Computed values

Li2La4AgAuO4Se4 (I-42m, no. 121)
functional: vdW-DF3-opt2
remark: doubtful: it includes the strain energy of another functional's geometry
mixing enthalpy with respect to P-4m2 LiLa2AgO2Se2 and P-4m2 LiLa2AuO2Se2: -0.233 meV atom⁻¹